Simulation summary

compound; symmetry; system; method; remark; result
Au2MgSiS4; Pmn21; 2D sheet, 2 layers; HSE06@PBE; doubtful: the step to a band edge, which was taken from another method's bands, may not hold here; calculated smallest direct gap 2.671 eV
ordered In0.75Ga0.25As; R3m; -; DFT-r2SCAN; -; calculated gap between filled and empty levels 0.040 eV
Co2FeAl; Fm-3m; (110) surface, 8.0 Å film; WC; -; "density of states within about 0.2 eV of the Fermi level 0.709 states/eV per atom; spin polarisation near the Fermi level -28.65 %; largest spin moment on one atom 2.768 μB"
SnGe6Pb; P3m1; -; DFT-PBEsol; -; density of states within about 0.4 eV of the Fermi level 0.102 states/eV per atom